OSr2Te (P4/nmm, tetragonal) was studied in MS2, where its strong-absorption edge at α = 10 × 10⁴ cm⁻¹ equals 3.372 eV, its reflectivity at 589 nm equals 17.27 %, its refractive index at 589 nm equals 2.422, its k at 589 nm equals 0.000, its refractive index at 193 nm equals 1.853 and its k at 193 nm equals 1.699.

Experimentally, unstrained O2Ti (anatase, I41/amd) has a refractive index of 2.5612 (at 589.3 nm). anatase O2Ti (uniaxially strained by -1.5% along [100], zero transverse strain) was studied in MS0, where its strong-absorption edge at α = 10 × 10⁴ cm⁻¹ equals 3.555 eV, its reflectivity at 589 nm equals 19.32 %, its refractive index at 589 nm equals 2.568, its k at 589 nm equals 0.000, its refractive index at 193 nm equals 1.897 and its k at 193 nm equals 1.100.

When unstrained P2SiZn (I-42d) is measured, the refractive index is 3.31 (at 600 nm, in the basal plane, 300 K). P2SiZn (Pna2_1, orthorhombic) (-1.5% uniaxial strain parallel to [100]) was studied in r²SCAN, where its strong-absorption edge at α = 10 × 10⁴ cm⁻¹ equals 2.985 eV, its reflectivity at 589 nm equals 30.62 %, its refractive index at 589 nm equals 3.478, its k at 589 nm equals 0.001, its refractive index at 193 nm equals 1.806 and its k at 193 nm equals 2.743.

Within HSE, HgSe3Te3Zn5 (P3m1, trigonal) is found to have a strong-absorption edge at α = 10 × 10⁴ cm⁻¹ of 3.178 eV, a reflectivity at 589 nm of 23.37 %, a refractive index at 589 nm of 2.858, a k at 589 nm of 0.187, a refractive index at 193 nm of 2.317 and a k at 193 nm of 2.111.